{"compound": "Rh(111) with adsorbed AlH₂(N(CH₃)₃)", "method": "rev-vdW-DF2", "minimum bond length from adsorbed-species aluminum to surface rhodium [Å]": 2.35, "minimum bond length from adsorbed-species hydrogen to surface rhodium [Å]": 1.65, "Al-N bond length of the adsorbed species [Å]": 2.00, "C-N bond length of the adsorbed species [Å]": 1.49, "Al-H bond length of the adsorbed species [Å]": 1.93}
{"compound": "Al(CH₃)Cl₂ on the Al/Rh-terminated (110) surface of RhAl", "method": "rev-vdW-DF2", "remark": "some starts fell apart, so it may be short-lived", "minimum bond length from adsorbed-species aluminum to surface rhodium [Å]": 2.44, "shortest bond from adsorbate Al to surface Al [Å]": 2.96, "minimum bond length from adsorbed-species chlorine to surface rhodium [Å]": 2.56, "minimum bond length from adsorbed-species chlorine to surface aluminum [Å]": 2.46, "Al-C bond length of the adsorbed species [Å]": 1.95, "C-H bond length of the adsorbed species [Å]": 1.10}